When AgAs2O6 (C2/m, no. 12) is calculated with DFT-HSE06, the calculated band gap is 1.56 eV.
When Rb2CuHgCl6 (I4/mmm) is calculated with r2SCAN+U+rVV10, the net moment is 0.00 μB per atom.
We ran DFT-r2SCAN on Cu4HfSe4 (I-42m, no. 121) and found that its nearest neighbours (Cu–Se) is 2.46 Å and its nearest neighbours (Hf–Se) is 2.52 Å.
We ran DFT-r2SCAN on HfCu8In3 (R3m) and found that its field gradient Vzz (Hf) is -6.45 ×10²¹ V/m², its field gradient's asymmetry (Hf) is 0.00, its quadrupole coupling size (Hf) is 526 MHz and its highest NQR line (Hf) is 113 MHz.
We ran DFT-r2SCAN on Ca3Pt4Si4 (Immm) and found that its interband ε2 (3 eV) is 7.0 and its interband ε2 (5 eV) is 6.5.
When TaFe4Rh (F-43m, no. 216) is calculated with DFT-r2SCAN, the magnetisation is 1.47 T and the spin polarisation at Fermi level is -59 %.
We ran DFT-r2SCAN on Ba2AgAu4Sn3 (P-4m2, no. 115) and found that its unscreened plasma energy of free electrons is 4.15 eV, its least unscreened plasma energy over polarisations is 3.06 eV, its lowest plasmon is 10.59 eV, its plasmonic quality −ε1/ε2 at 633 nm is 0.03, its sunlight absorbed by an opaque piece is 41 % and its daylight through a 10 nm film is 24 %.
We ran DFT-r2SCAN on Zr6TaIr5 (Cmmm, no. 65) and found that its energy of formation is -0.74 eV per atom.
When CsAsF4 (P2_1, no. 4) is calculated with DFT-r2SCAN, the bulk modulus is 15 GPa.
When LiIn2PuBr6 (R-3) is calculated with DFT-HSE06, the calculated band gap is 2.90 eV.
When Zr4PtN2 (Cmcm, no. 63) is calculated with DFT-r2SCAN, the interband ε2 (3 eV) is 10 and the interband ε2 (5 eV) is 9.1.
We ran r2SCAN+rVV10 on Cs2Cd2Te2Se (C2/m) and found that its mean Bader charge (Cs) is 0.78 e, its mean Bader charge (Cd) is 0.64 e, its mean Bader charge (Te) is -0.87 e and its mean Bader charge (Se) is -1.11 e.
When ZrPdAgZn (F-43m, no. 216) is calculated with DFT-r2SCAN, the reflectance (450 nm) is 38 %, the reflectance (550 nm) is 46 %, the reflectance (633 nm) is 39 % and the reflectance (650 nm) is 39 %.
We ran r2SCAN+U on PbNiPuO6 (P-31c, no. 163) and found that its largest spin moment within a sphere is 2.16 μB.
When CaLa4N4 (I4/m, no. 87) is calculated with DFT-r2SCAN, the hydrostatic bulk modulus is 80.6 GPa.
We ran r2SCAN+rVV10 on La2SnBi (Cmcm, no. 63) and found that its volume is 34.3 Å³ per atom.